BiSbSe3, sheet / HSEsol / EA: 5.0 eV
Sb₂S₃, two-dimensional (2D) nanosheet, biaxially strained in plane by -0.75% / PBEsol / EA: 4.2 eV
SnGeSe2, sheet, +1% biaxial strain in its plane / PBEsol (remark: doubtful) / EA: 3.7 eV
BeSiCSe, sheet / HSE06 (remark: doubtful) / EA: 4.1 eV
SnPtS₄, two-dimensional (2D) nanosheet, biaxially strained in plane by +2% / PBE / EA: 4.9 eV
PbO, sheet, +3% uniaxial strain in its plane, at right angles to a shortest lattice vector, other dimensions held / PBE / EA: 2.1 eV
GeSe, two-dimensional (2D) nanosheet / PBE / EA: 3.4 eV
SnGeSSe, two-dimensional (2D) nanosheet, biaxially strained in plane by +4% / PW91 (remark: doubtful) / EA: 3.9 eV